DFT results

We ran RPBE at r2SCAN's lattice on the hydrogen–phosphorus complex (H_i–P_Si) in 4H-SiC (4H structure, net charge 0, Cs-symmetric geometry) and found that its bond length H-P (at the defect) is 1.624 Å.